α-Al2O3 (R-3c, #167), Zn–Zn complex (Zn_Al–Zn_Al), charge 0, spin 1, about Ci symmetry, nucleus: Zn with 6 O at 1.91 to 2.16 Å, part of the defect, 1.98 Å from the atom with the most spin, mean of 2 alike / HSE06 hybrid DFT (remark: HSE06, which gave the structure, may spread the hole too far; the isotropic part lacks core polarization) / smallest-magnitude principal value of the ⁶⁷Zn hyperfine tensor -23.1 MHz / middle ⁶⁷Zn A-tensor principal value (ordered by magnitude) -29.6 MHz / ⁶⁷Zn principal hyperfine coupling constant (largest in magnitude) -30.2 MHz
ZnO, Rh substituting for Zn, charge +1, spin 1, about C3v symmetry, nucleus: Zn with 4 O at 1.96 to 1.97 Å, 3.34 Å from the atom with the most spin, mean of 6 alike / HSE06 hybrid DFT (remark: the isotropic part lacks core polarization) / smallest-magnitude principal value of the ⁶⁷Zn hyperfine tensor 0.13 MHz / middle ⁶⁷Zn A-tensor principal value (ordered by magnitude) 0.94 MHz / ⁶⁷Zn principal hyperfine coupling constant (largest in magnitude) 1.69 MHz